Calculated properties

orthorhombic Na$_2$HgBr$_2$Cl$_2$ (Cmmm, #65) | r2SCAN meta-GGA (remark: doubtful: the cell and its end members may not have kept one structure) | ΔH$_{mix}$ relative to Na$_2$HgBr$_4$ (Cmmm) and Na$_2$HgCl$_4$ (Cmmm): -13.90 meV per atom